First-principles data

Within rev-vdW-DF2, scission of surface-bound N2 to 2 surface-bound N atoms on the Ni/Si termination of NiSi(111) is found to have a N-N distance in the transition state (breaking bond) of 2.04 Å, a magnitude of the transition state's imaginary frequency (rigid slab) of 472 cm-1, a net Bader charge on the adsorbate in the transition state of -2.93 e and a zero-point correction to the forward barrier of -0.06 eV. gaseous RhCp(CO)(PMe3) (name: carbonyl(cyclopentadienyl)(trimethylphosphine)rhodium) was studied in binary-encounter-Bethe (BEB) theory on Hartree-Fock orbitals with an ωB97M-V threshold (remark: not checked against measurements; Hartree-Fock's electronic state may differ from DFT's), where its peak total electron-impact ionization cross section equals 30.9 Å² and its electron energy at the peak of the ionization cross section equals 76 eV. the reaction Ru(CH3C(O)CHC(CH2)O)(acac)2* → Ru(acac)2* + CH3C(O)CHC(CH2)O* on Ru(10-15) (acac: acetylacetonate) was studied in harmonic transition-state theory on optB88-vdW//rev-vdW-DF2 (remark: the same calculation in rev-vdW-DF2 missed its lab check on barriers), where its log10 of the forward rate constant in s⁻¹ (200 °C) equals 7.2, its log10 of the forward rate constant in s⁻¹ (300 °C) equals 8.4, its log10 of the forward rate constant in s⁻¹ (400 °C) equals 9.3 and its log10 of the backward rate constant in s⁻¹ (300 °C, per site at unit coverages) equals -1.3. Within transition-state theory on optB88-vdW//r²SCAN+rVV10, the reaction Ru(tmm)(CO)3 → Ru(tmm)(CO)2* + CO (Ru(tmm)(CO)3 = tricarbonyl(trimethylenemethane)ruthenium) at a full inhibitor layer of bis(dimethylamino)dimethylsilane (bound by SiMe2(NMe2)2 + H* → SiC4H12N* + C2H7N; 1.8 per nm²) on amorphous Al2O3 surface with an OH density of 7.2 nm⁻² (lateral cell area 1.11 nm², under 10 Pa of gas) (remark: not checked against measurements; from a constrained structure, not a true saddle; one patch of a glass that a learned potential made; the slab has a lower form; with estimated vibrations) is found to have a log10 of the rate constant of the reaction from the adsorbed state in s⁻¹ (250 °C) of -10.0.